Formula & Case & Theory & Remark & Result \\
\hline
Pca2_1 ZrO$_2$ (110) slab in vacuum (8 cation layers) & bulk P along [001], HF surface density of 1 per 37 Å² on each of the two faces & r2SCAN+rVV10 & not checked against measurements & mean bond length of F bound to 1 cation (at the surface) 1.96 Å; mean Bader charge of F bound to 1 cation (at the surface) -0.74 e; mean bond length of O bound to 3 cations (at the surface) 2.11 Å; mean Bader charge of O bound to 3 cations (at the surface) -1.31 e; mean bond length of OH bound to 2 cations (at the surface) 2.21 Å; mean Bader charge of OH bound to 2 cations (at the surface) -0.70 e \\
unsupported (112) nanosheet comprising 8 cationic layers of t-Hf$_{0.5}$Zr$_{0.5}$O$_2$ (P42/nmc) & hkl for a 3.6 × 3.6 × 5.2 Å cell, Hf/Zr planes alternating, 2 × (O → 2 F) per face per 37 Å² & r2SCAN+rVV10 & not checked against measurements & mean bond length of F bound to 1 cation (at the surface) 1.89 Å; mean Bader charge of F bound to 1 cation (at the surface) -0.67 e; mean bond length of F bound to 2 cations (at the surface) 2.15 Å; mean Bader charge of F bound to 2 cations (at the surface) -0.76 e; mean bond length of O bound to 3 cations (at the surface) 2.06 Å; mean Bader charge of O bound to 3 cations (at the surface) -1.30 e \\